Simulation summary

[GW (G₀W₀@PBEsol)] B1 LiCl: theoretical band gap = 9.08 eV; vs experiment: band gap 9.4 eV (rock salt, mostly low-temperature values)
[DFT (PBEsol)] Au2Al3Ga [Pn-3m]: energy of formation = -0.40 eV/atom
[DFT (LDA)] Ca3SbCl3 [Pm-3m, no. 221]: theoretical band gap = 1.54 eV
[PBE0@PBE] MgZnSSe [P3m1], -1.5% biaxial strain in the (0001) plane, other dimensions held: theoretical band gap = 3.55 eV
[Stillinger-Weber (force field)] Zn2SeTe [P-4m2, no. 115], -1.2% biaxial strain parallel to (001): energy relative to the unstrained cell = 2.689 meV/atom, mean in-plane stress, positive in tension = -1.425 GPa
[PBE+D3] 2H-SnS2, -1% biaxial strain parallel to (0001): mean electron mass = 0.39 m_e
[DFT (PBEsol)] γ-TiAl (remark: without LO-TO splitting): top optical phonon = 309 cm-1
[DFT (PBEsol)] Ta2Si [I4/mcm, no. 140], external pressure of 16 GPa: lattice constant a = 6.015 Å, lattice constant c = 4.930 Å, density = 14.52 g/cm³, mean distance to the nearest neighbour = 2.534 Å, shortest distance from Ta to its first shell of neighbours = 2.568 Å, longest distance from Ta to its first shell of neighbours = 3.187 Å; vs experiment: Ta2Si (Al2Cu type, tetragonal, I4/mcm) at ambient pressure: a = 6.157, c = 5.039 Å; Ta2Si (tetragonal, I4/mcm) at ambient pressure: density 13.54 g/cm³ (theoretical density)
[DFT (PBEsol)] MgZnO2 [P4/mmm, no. 123]: mean electron mass = 0.24 m_e
[DFT (PBEsol)] Pt [Fm-3m]: phonon-limited resistivity at 300 K = 8.3 μΩ cm; vs experiment: resistivity 10.6 μΩ cm (wire)
[DFT (PBEsol)] NbFeSb [F-43m, no. 216]: shear modulus (Hill average) = 87.36 GPa, Young's modulus (Hill average) = 226.3 GPa, elastic constant C11 = 342.2 GPa, elastic constant C12 = 105.0 GPa, elastic constant C44 = 71.06 GPa, Poisson's ratio (Hill average) = 0.295
[DFT (PBEsol)] Ba7Sr [Fm-3m, no. 225]: highest zone-centre vibration of the computed cell = 88.59 cm⁻¹, energy of mixing from Sr and Ba in the Fm-3m structure = 3.202 meV/atom, Poisson's ratio (Hill average) = 0.287